Calculated properties

Q: What does transition-state theory on ωB97M-V//r²SCAN+rVV10 give for Mo(CO)6 adsorbed on a full inhibitor layer of butanoic acid (bound by nPrCOOH + OH* → C4H7O2* + H2O; 3.4 per nm²) on a-SiO2 slab with 4.1 surface OH per nm² (slab cell with a surface area of 1.45 nm²) (remark: not checked against measurements; one patch of a glass that a learned potential made; the slab has a lower form; with estimated vibrations)?
A: The Arrhenius activation energy for molecular desorption (250 °C) is 0.48 eV, the log10 of the molecular desorption rate constant in s⁻¹ at 150 °C is 10.7, the log10 of the molecular desorption rate constant in s⁻¹ at 250 °C is 11.8 and the log10 of the molecular desorption rate constant in s⁻¹ at 350 °C is 12.6.

Q: What does r²SCAN on r²SCAN+rVV10 geometries give for a surface O atom (bonded to 2 Ga, and to In of the adsorbate; 0.3 Å below the adsorbate-free surface's top heavy atom) beside intact adsorbed (3-dimethylaminopropyl)dimethylindium on clean surface of InGaZnO4 in the amorphous phase (adsorbate coverage of 0.86 per nm²) (remark: one small patch, and a learned potential made the glass; partly dissociated, with a bond stretched by over 18%; at best metastable, as a reacted form is lower)?
A: The ground-state QTAIM charge of O is -1.28 e and the net Bader charge of the core-ionized oxygen atom, core-hole charge included is -0.79 e.